First-principles data

compound & space group & method & E$_g$ (r2SCAN+SOC) [eV] \\
\hline
SrPb2CdCl8 & P2/m & r2SCAN + spin-orbit coupling & 3.23 \\
RbYP4O12 & P21/c & r2SCAN + spin-orbit coupling & 6.44 \\
Fr2TlLaCl6 & Fm-3m & r2SCAN + spin-orbit coupling & 4.01 \\
CsRbSeO$_3$ & No. 164 & r2SCAN + spin-orbit coupling & 4.64 \\